First-principles data

Task: estimate the HSE06 result for Cr on Ge's site in diamond-cubic Ge (Fd-3m) (at the measured lattice, charge 0, spin 1, about Td symmetry, nucleus: Ge with 4 Ge at 2.45 Å, 7.97 Å from the atom with the most spin, mean of 12 alike) (remark: may be spin-contaminated; the isotropic part lacks core polarization).
Answer: ⁷³Ge hyperfine principal value A_1 (ordered by increasing magnitude) 0.86 MHz, germanium-73 hyperfine tensor eigenvalue with the middle absolute value 0.86 MHz and ⁷³Ge A-tensor eigenvalue of largest magnitude 1.68 MHz